DFT results

At the r²SCAN level, AgAu7Ga2Sb2 (I4/mmm) shows an average QTAIM atomic volume of Ag of 15.5 Å^3, an average QTAIM atomic volume of Au of 22.0 Å^3, an average QTAIM atomic volume of Ga of 17.6 Å^3 and an average QTAIM atomic volume of Sb of 25.0 Å^3. According to r²SCAN+rVV10, KCuZrTe2Se (Cmcm) has an average QTAIM atomic volume of K of 20.7 Å^3, an average QTAIM atomic volume of Cu of 14.6 Å^3, an average QTAIM atomic volume of Zr of 14.5 Å^3, an average QTAIM atomic volume of Te of 40.3 Å^3 and an average QTAIM atomic volume of Se of 29.8 Å^3. At the r²SCAN level, Mg4HfPt15 (P4/mmm) shows an average QTAIM atomic volume of Mg of 4.9 Å^3, an average QTAIM atomic volume of Hf of 11.1 Å^3 and an average QTAIM atomic volume of Pt of 18.4 Å^3. At the r²SCAN level, K3PaNb2O9 (P-3m1) shows an average QTAIM atomic volume of K of 16.7 Å^3, an average QTAIM atomic volume of Pa of 15.3 Å^3, an average QTAIM atomic volume of Nb of 9.0 Å^3 and an average QTAIM atomic volume of O of 14.0 Å^3. According to r²SCAN, cadmium cyanamide (R-3m) has an average QTAIM atomic volume of Cd of 14.8 Å^3, an average QTAIM atomic volume of C of 7.0 Å^3 and an average QTAIM atomic volume of N of 15.5 Å^3. According to r²SCAN, Au2ZnGa (P4/mmm) has an average QTAIM atomic volume of Au of 20.4 Å^3, an average QTAIM atomic volume of Zn of 11.7 Å^3 and an average QTAIM atomic volume of Ga of 13.5 Å^3. At the r²SCAN level, Ba3Ga2Al4 (P-6m2) shows an average QTAIM atomic volume of Ba of 30.5 Å^3, an average QTAIM atomic volume of Ga of 33.4 Å^3 and an average QTAIM atomic volume of Al of 29.1 Å^3. At the r²SCAN+rVV10 level, C2H12Cl4N4O2OsS2 (P-4) shows an average QTAIM atomic volume of Cl of 29.5 Å^3.